First-principles data

compound & system & theory & remark & segregation energy E_seg relative to the centre of the film (negative if favourable) [eV per Gd] \\
\hline
isolated slab with 6 metal-atom layers built from bulk P21/c ZrO2 in the (-111) orientation & with 2 H2O taken up on each face, doped with 2 Gd for Zr and 1 O vacancy per 44 Å² cell, dopants in the outermost cation layer & LDA on r2SCAN+rVV10 geometries & the same calculation in r2SCAN+rVV10 missed its lab check & -0.853 \\
unsupported 6-cation-layer slab model of the (111) surface of cubic fluorite CeO2 (Fm-3m) & 1×2 cell, bare, doped with 2 Gd for Ce and 1 O vacancy per 102 Å² cell, dopants in the outermost cation layer & r2SCAN+rVV10 & this method missed its lab check & -0.096 \\